Formula; System; Theory; Remark; Result
gas-phase reaction SbH2(NHtBu) → SbH + tBuNH2; -; ωB97M-V//PBE0-D3(BJ); "not checked against measurements; the products need a change of spin"; "enthalpy of activation, ΔH‡, at T = 298 K for one step 179.5 kJ mol⁻¹; activation Gibbs energy ΔG‡ at 298 K and 1 bar for a single step 179 kJ mol⁻¹; activation Gibbs energy ΔG‡ at 500 K and 1 bar for a single step 180 kJ mol⁻¹; activation Gibbs energy ΔG‡ at 700 K and 1 bar for a single step 181 kJ mol⁻¹"
non-crystalline SiO2 with 4.1 surface OH groups per square nanometer; "reaction [C2H2N3]* + HfCl4 → Cl* + [C2H2N3]HfCl3 at a full inhibitor layer of 1,2,4-triazole (bound by triazole + OH* → C2H2N3* + H2O; 3.4 per nm²), at a gas pressure of 10 Pa, in a 1.45 nm² simulation cell"; transition-state theory on r2SCAN+rVV10; "not checked against measurements; an unconfirmed saddle; one patch of a glass that a learned potential made; the slab has a lower form; with estimated vibrations"; "Arrhenius activation energy at 250 °C, relative to the adsorbed state 1.95 eV; log10(A / s⁻¹) for the reaction from the adsorbed state at 250 °C 13.1; log10 of the surface reaction rate constant relative to the adsorbed state, k in s⁻¹, T = 250 °C -5.6; log10(k_rev/s⁻¹) at 250 °C 3.6; log10 of the reaction probability per surface collision at 250 °C -8.3"
Br2 adsorbed on the clean Rh(111) surface; coverage 1.01 per nm², reacted: split into 2 × Br (on Rh), 1 Br-Br bond opened; r2SCAN+rVV10; this method missed its lab check; energy of reactive adsorption from the gas phase, negative for exothermic adsorption -4.83 eV
hydrogen-passivated Si(100)-2×1 surface with one hydrogen atom on each dimer atom; "etch step (*Si)2(*SiH)CH + HCl(g) → (*Si)2CH2 + *SiHCl (HCl breaking the C-Si dimer bond; C in place of the reacting Si atom), supercell cross-section 1.18 nm²"; transition-state theory on RPBE//r2SCAN+rVV10; r2SCAN+rVV10 missed its lab check on barriers; "log10(r/s⁻¹) for barrier crossing per vacant site from the gas at 1 Torr and 25 °C -28.0; log10(r/s⁻¹) for barrier crossing per vacant site from the gas at 1 Torr and 250 °C -14.6; log10(r/s⁻¹) for barrier crossing per vacant site from the gas at 1 Torr and 600 °C -7.4"
O vacancy with an extra NH near the interface between amorphous InGaZnO4 and its amorphous SiO2 overlayer (structural model 2); a-InGaZnO4 side of interface 1, d = 2.3 Å; r²SCAN; "one site in one model; the glass itself may hold the carrier; the passivant doesn't stay bonded at the defect; includes a wider rearrangement of the stack; an unsure charge correction; the same calculation in HSE06 missed its lab check"; "+4/+3 CTL referenced to the VBM of amorphous InGaZnO4 0.12 eV; +3/+2 CTL referenced to the VBM of amorphous InGaZnO4 0.62 eV"
zinc-blende Ge0.5Si0.5; interstitial H (H_i), ordered approximant, net defect charge -1 e; HSE; from a small supercell, whose images affect the defect strongly; "smallest eigenvalue of the on-site force-constant matrix of H 2.4 eV/Å²; intermediate principal on-site spring constant k_mid of hydrogen 2.4 eV/Å²; on-site force constant of H along the stiffest direction 7.2 eV/Å²"
amorphous HfO2 with 6.7 OH per nm²; "reaction [C6H5S]* + Hf(NMe2)4 → NMe2* + [C6H5S]Hf(NMe2)3 (Hf(NMe2)4 = tetrakis(dimethylamido)hafnium) at a full inhibitor layer of benzenethiol (bound by PhSH + OH* → C6H5S* + H2O; 4.2 per nm²), less one molecule per cell,, 1.19 nm² cell"; rev-vdW-DF2//r2SCAN+rVV10; "not checked against measurements; one patch of a glass that a learned potential made; the separated products may be too high"; ΔE, separated reactants → separated products -0.07 eV
amorphous Al2O3 with 7.2 OH per nm²; reaction Ru(chd)(CO)3 → Ru(chd)(CO)2* + CO (Ru(chd)(CO)3 = tricarbonyl(1,3-cyclohexadiene)ruthenium), 1.11 nm² cell; r2SCAN+rVV10; "one patch of a glass that a learned potential made; other bonds change too; the slab has a lower form"; "atoms-in-molecules (AIM) charge of the reacting O atom at the transition state -1.39 e; atoms-in-molecules (AIM) charge of the reacting Ru atom at the transition state 0.86 e; atoms-in-molecules (AIM) charge of the reacting C atom at the transition state 1.01 e"